First-principles data

compound & symmetry & case & method & remark & result \\
\hline
Ni$_{2}$InAlO$_{5}$ & P6$_{3}$/mmc, No. 194 & - & r²SCAN & - & magnetic moment 0.0 μB per atom \\
Sc$_{2}$InAlN$_{4}$ & P2/m, No. 10 & uniaxially strained by +0.75% along [001] & PBE & - & longest Sc bond length in the first coordination shell 2.329 angstrom; average transverse strain -0.170 % \\
SnPtS$_{4}$ & P3m1, No. 156 & - & PET-OMat-S+D3(BJ) (machine-learned potential) & - & cell volume per atom 20 Å³ per atom \\
GaScCl$_{6}$ & R3, No. 146 & - & revPBE & - & hole effective mass m$_{h}$* harmonically averaged over directions 2.540 mₑ \\
MgCu$_{4}$O$_{5}$ & R3m, No. 160 & - & PBE & - & magnetic moment 0.1 μB per atom \\
HfZrTi2O8 & Pm & -0.8% biaxial strain in the (001) plane & PBE & - & effective mass of electrons 1.07 mₑ \\
ordered InBr$_{0.5}$I$_{0.5}$ & Cm, No. 8 & under biaxial strain of +2% in the (001) plane & LDA & doubtful: the k-points may have missed a band edge, or a crossing of bands & effective mass of electrons 0.19 mₑ \\
WTaSi$_{4}$ & Pmma, No. 51 & - & LDA & - & D$_{calc}$ 9.463 g/cm³; mean nearest-neighbour distance 2.598 angstrom; a-axis lattice constant 4.094 angstrom; lattice constant b 3.245 angstrom; c-axis lattice parameter 12.60 angstrom; mean distance d$_{avg}$ of the 10 nearest atoms from the W site 2.616 angstrom \\
HfNb$_{2}$CN$_{2}$ & P-3m1, No. 164 & - & MACE-MPA-0 (machine-learned potential) & without LO-TO splitting & ω$_{max}$(Γ) 515 cm-1 \\
ordered AlP$_{0.2}$As$_{0.8}$ & R3m, No. 160 & under biaxial strain of +0.5% in the (0001) plane & revTPSS & - & cell volume per atom 23 Å³ per atom \\
Mg$_{2}$ZnO$_{3}$ & P-3m1, No. 164 & uniaxially strained by -1% along [0001] & PBEsol+D3(BJ) & without LO-TO splitting & ω$_{max}$(Γ) 631 cm-1 \\
SnSi$_{5}$C$_{6}$ & P3m1, No. 156 & uniaxially strained by +0.8% along [0001] & GFN1-xTB (tight binding) & - & hole effective mass m$_{h}$* harmonically averaged over directions 1.187 mₑ; E(ε) − E(0) 0.920 meV per atom; uniaxial stress (+ tensile, − compressive) 3.163 GPa \\
MoSSe & - & 2D slab, +1.6% in-plane uniaxial strain perpendicular to the shortest lattice vector, other dimensions fixed & GFN1-xTB (tight binding) & - & hole effective mass m$_{h}$* harmonically averaged over directions 1.356 mₑ; E(ε) − E(0) 1.991 meV per atom; uniaxial stress (tension positive) 1.225 N/m \\
zinc germanium dinitride & Ima2, No. 46 & - & r²SCAN & - & a-axis lattice constant 5.518 angstrom; lattice constant b 7.400 angstrom; c-axis lattice parameter 5.255 angstrom; D$_{calc}$ 5.139 g/cm³; mean nearest-neighbour distance 1.854 angstrom; closest interatomic contact involving zinc 1.926 angstrom \\
Cd$_{2}$Hg$_{2}$SeTe$_{3}$ & Pm, No. 6 & - & LDA & - & cell volume per atom 32 Å³ per atom \\
TaRuO$_{4}$ & Cmmm, No. 65 & - & PBE & - & longitudinal sound speed in the polycrystalline material 6.297 km/s; polycrystalline transverse sound velocity 3.019 km/s; θ$_{D}$^el 447.6 K \\